Simulation summary

Crystal, System, Method, Remark, Core-level In 3d binding-energy shift (relative to its element's mean in the defect-free film) [eV]
am-InGaZnO4, "In atom (neighbours O at 2.04, 2.06, 2.06 and 2.09 Å; nearest metal In at 2.97 Å; 2.52 Å from the defect) at an O vacancy (charge +2; the missing O was bonded to 2 In and 1 Ga; nearest metals Ga at 2.1 Å, In at 2.5 Å, In at 2.5 Å, Ga at 2.6 Å and Ga at 3.3 Å)", r2SCAN ΔSCF, "not checked against measurements; a learned potential made the glass; without the cell's charged background, about 0.2 eV higher per unit of positive charge", 0.32